Computed values

Compound	Space group	Case	Theory	Remark	Effective mass of electrons [m0]
Cs2KInI6	Fm-3m	-2.4% biaxial strain in the (001) plane	PBE	-	0.31
HfGeSi₂O₈	Pm	-	PBEsol	-	0.58
marcasite-type OsSb₂	-	-	optB88-vdW	doubtful	0.82
SnSi2	Imm2	+2.25% shear strain between [010] and [001]	PBE	doubtful: the gap is so narrow that the bands may be inverted	0.21
CdBe₃SSe₃	R3m	-	WC	-	0.87
Sr₆GaN₅	P6₃/mcm	(0001) biaxial strain, ε = +3%	PBEsol	-	0.28
YSc₂InN₄	Pmm2	(001) biaxial strain, ε = +1%	PBEsol	-	0.26
cubic Rb₂Te	-	-	LDA	-	0.28
Sn₂GeSeTe₂	P3m1	sheared by +1.5% between the [11̄00] and [0001] axes	PBE	doubtful: the gap is so narrow that the bands may be inverted	0.14
KLaHf₂O₆	P4/mmm	-	r2SCAN	doubtful	0.62
ordered Sn₀.₁₂₅Si₀.₈₇₅C	R3m	-	GFN1-xTB (tight binding)	-	0.76
MoCrO6	Amm2	-	r2SCAN	-	0.89